Calculated properties

Q: What does DFT-r2SCAN give for the (100) surface of ScPdPtGa (F-43m) (ending in half a plane of PdPt over ScGa)?
A: The work function Φ is 4.32 eV.

Task: estimate the DFT-r2SCAN result for the (100) surface plane of monoclinic Zr-Co-In compound Zr4Co2In5 (P2/m) (top layer Zr, then Zr and In).
Answer: work function Φ 3.65 eV

Task: estimate the DFT-r2SCAN result for the (001) surface plane of tetragonal Nb-Mo-Rh compound Nb2MoRh (P4/mmm) (top layer Nb, then Mo).
Answer: work function Φ 3.79 eV

Q: What does DFT-r2SCAN give for the (111) surface plane of cubic La6Mg23Sb (lanthanum magnesium antimonide) (Fm-3m) (top layer Mg, then 4 Mg)?
A: The work function Φ is 3.67 eV.

Q: What does DFT-r2SCAN give for the (10-11) surface plane of hexagonal Ca-Ni-Al compound Ca2NiAl3 (P63/mmc) (top layer Ca, then Ca and 2 Al)?
A: The work function Φ is 2.19 eV.

Task: estimate the r2SCAN+rVV10 result for the (011) surface plane of orthorhombic Y3C (yttrium carbide) (Immm) (top layer Y, then C).
Answer: work function Φ 2.60 eV

Task: estimate the DFT-r2SCAN result for the (001) surface plane of tetragonal V5SiC2 (I4/mcm) (top layer 2 V, then VC2).
Answer: work function Φ 4.34 eV

Q: What does r2SCAN+rVV10 give for the (100) surface plane of monoclinic PtLa4Te2S (P2/m) (top layer a half-occupied layer of TeS, then La)?
A: The work function Φ is 4.17 eV.

Q: What does DFT-r2SCAN give for the (001) surface plane of tetragonal Zr-Cr compound ZrCr2 (I41/amd) (top layer Zr, then 2 Cr)?
A: The work function Φ is 3.32 eV.

Q: What does DFT-r2SCAN give for the (021) surface plane of monoclinic Ba3LaIr2O9 (barium lanthanum iridium oxide) (C2/c) (top layer Ba, then BaO6)?
A: The work function Φ is 3.92 eV.

Q: What does DFT-r2SCAN give for the (001) surface of Y4ScRh5 (P4/mmm) (ending in Rh over Sc)?
A: The work function Φ is 3.99 eV.

Q: What does DFT-r2SCAN give for the (110) surface of C15 ZrCo2 (Fd-3m) (ending in ZrCo over Co)?
A: The work function Φ is 3.66 eV.

Task: estimate the DFT-r2SCAN result for the (10-11) surface plane of NiAs-type PtSb (top layer a half-occupied layer of Pt, then Sb).
Answer: work function Φ 4.63 eV

Task: estimate the DFT-r2SCAN result for the (011) surface plane of orthorhombic Ca3Al2Si2 (calcium aluminum silicide) (Immm) (top layer a half-occupied layer of Ca, then Ca and Si).
Answer: work function Φ 2.88 eV

Q: What does DFT-r2SCAN give for the (101) surface of Pt2RhSb (P4/mmm) (ending in PtRh over PtSb)?
A: The work function Φ is 4.60 eV.

Task: estimate the DFT-r2SCAN result for the (110) surface plane of cubic V-Co compound V3Co (Pm-3n) (top layer a half-occupied layer of V, then V and Co).
Answer: work function Φ 4.10 eV

Q: What does DFT-r2SCAN give for the (100) surface plane of monoclinic MnNbVSe4 (manganese niobium vanadium selenide) (Cm) (top layer a half-occupied layer of Mn, then Se, Se and Nb)?
A: The work function Φ is 3.69 eV.

Q: What does DFT-r2SCAN give for the (210) surface of Mg2Ir5GaB2 (P4/mbm) (ending in Ir2B2 over Ir)?
A: The work function Φ is 5.17 eV.

Q: What does DFT-r2SCAN give for the (10-10) surface plane of hexagonal Y-Rh-Al compound Y10RhAl3 (P63/mmc) (top layer a half-occupied layer of Y, then Y)?
A: The work function Φ is 3.00 eV.

Q: What does r2SCAN+rVV10 give for the (103) surface plane of tetragonal HoZrSb (holmium zirconium antimonide) (I4/mmm) (top layer Zr, then Sb)?
A: The work function Φ is 3.66 eV.

Q: What does DFT-r2SCAN give for the (001) surface of Y2Cr2C3 (C2/m) (ending in Y over C)?
A: The work function Φ is 2.68 eV.

Q: What does DFT-r2SCAN give for the (001) surface of FeCuSb (P4/nmm) (ending in Sb over Cu)?
A: The work function Φ is 4.70 eV.

Q: What does DFT-r2SCAN give for the (100) surface plane of cubic Nb-Ni-Rh compound NbNi4Rh (F-43m) (top layer Rh, then 2 Ni)?
A: The work function Φ is 4.77 eV.

Q: What does DFT-r2SCAN give for the (111) surface plane of cubic Rh2ZnGe (rhodium zinc germanide) (Fm-3m) (top layer a half-occupied layer of Rh, then Ge)?
A: The work function Φ is 4.67 eV.

Task: estimate the DFT-r2SCAN result for the (10-14) surface plane of rhombohedral SrCu2Si (strontium copper silicide) (R-3m) (top layer Cu, then SrSi).
Answer: work function Φ 3.19 eV

Task: estimate the DFT-r2SCAN result for the (100) surface plane of orthorhombic Al3Cu2FeZr2Hf (Amm2) (top layer Cu2Al3, then HfZr2Fe).
Answer: work function Φ 4.47 eV

Task: estimate the DFT-r2SCAN result for the (010) surface plane of orthorhombic La8Nb7O22 (lanthanum niobium oxide) (Ccc2) (top layer a half-occupied layer of NbO2, then La2O2).
Answer: work function Φ 2.29 eV

Task: estimate the DFT-r2SCAN result for the (001) surface of CaV4O6 (Cmcm) (ending in O over V).
Answer: work function Φ 3.47 eV

Task: estimate the DFT-r2SCAN result for the (0001) surface plane of rhombohedral Mg3Rh4Sb (magnesium rhodium antimonide) (R-3m) (top layer a half-occupied layer of Rh, then Mg).
Answer: work function Φ 4.10 eV

Task: estimate the DFT-r2SCAN result for the (10-10) surface plane of trigonal V6C2N (P-31m) (top layer a half-occupied layer of V2N, then V2C).
Answer: work function Φ 3.36 eV

Task: estimate the DFT-r2SCAN result for the (111) surface plane of cubic Sr-Rh compound SrRh2 (Fd-3m) (top layer Rh, then Sr).
Answer: work function Φ 2.72 eV

Task: estimate the DFT-r2SCAN result for the (111) surface plane of lacunar spinel Ta4GaSe8 (top layer Ta, then 3 Se).
Answer: work function Φ 3.30 eV